First-principles data

HISS gives AlB2-type MoB2 (uniaxially strained by -0.5% along [1-100]) a density of states within about 0.2 eV of the Fermi level of 0.390 states/eV per atom, a mean Fermi velocity of 8.025 10⁵ m/s, an energy relative to the unstrained cell of 0.395 meV/atom and a uniaxial stress, positive in tension of -2.760 GPa.